DFT results

La3NiInS7 (space group P63)
functional: r²SCAN
average spin moment per Ni atom including induced moments: 2 Bohr magnetons

WCo5 (space group P-62m)
functional: r²SCAN
calculated VBM–CBM gap: 0.00 eV